First-principles data

ωB97M-V//ωB97X-D3(BJ) predicts that the gas-phase dissociative electron attachment e⁻ + guan → (CH3)2NC(N)NCH(CH3)2⁻ + iPr (parent molecule: the neutral radical of the N,N'-diisopropyl-2-dimethylamidoguanidinato ligand) (remark: not checked against measurements) has a thermochemical threshold at 0 K of 1.17 eV.
PBE0-D3(BJ)//ωB97X-D3(BJ) predicts that the electron-induced dipolar dissociation of gaseous LaCl₂Br into Cl⁻ and LaClBr⁺ (remark: not checked against measurements) has a thermochemical threshold at 0 K of 7.66 eV.
B2GP-PLYP-D3(BJ)//ωB97X-D3(BJ) gives the gas-phase dissociative electron attachment e⁻ + SnClI → SnCl + I⁻ (remark: not checked against measurements) a thermochemical threshold at 0 K of -0.14 eV.
r²SCAN-D4//ωB97X-D3(BJ) predicts that the gas-phase dissociative electron attachment e⁻ + InF3(SMe2) → InF2(SMe2) + F⁻ (remark: not checked against measurements) has a thermochemical threshold at 0 K of 1.34 eV.